Compound	Space group	Theory	Result
LaSc2Te4	Cmcm, orthorhombic	r2SCAN+rVV10	stiffness coefficient c11 97.5 GPa; stiffness coefficient c12 45.1 GPa; stiffness coefficient c13 36.3 GPa; stiffness coefficient c22 79.1 GPa; stiffness coefficient c23 39.8 GPa; stiffness coefficient c33 88.1 GPa
GdYCu2O2Te2	P4mm, tetragonal	r2SCAN	in-plane (ab) electron effective mass 3.5 m₀; electron effective mass along c 1.1 m₀
CrPS	P2_13, cubic	r2SCAN	total magnetic moment per atom 1.00 Bohr magnetons per atom
La2InTe	Pmmm	r2SCAN+rVV10	bulk resistivity times mean free path along the axis where the product is largest 32.5 ×10⁻¹⁶ Ω m²
C24H20N4	I-42m	HSE06	computed bandgap 3.90 eV
CaMg3Pd2	P6/mmm	r2SCAN	400–700 nm absorption cross section per volume of a sphere in water in the small-particle limit 39 μm²/μm³; 700–1350 nm absorption cross section per volume of a sphere in water in the small-particle limit 3.1 μm²/μm³
SrO2	Pnma, orthorhombic	r2SCAN	effective hole mass along the crystallographic c axis 1.3 m₀; m*h,a 1.3 m₀; effective hole mass parallel to b 3.4 m₀
Pb3Zr2TiO9	Cm, monoclinic	r2SCAN	average QTAIM atomic volume of Pb 20.9 Å3; average QTAIM atomic volume of Zr 10.1 Å3; average QTAIM atomic volume of Ti 7.1 Å3; average QTAIM atomic volume of O 13.4 Å3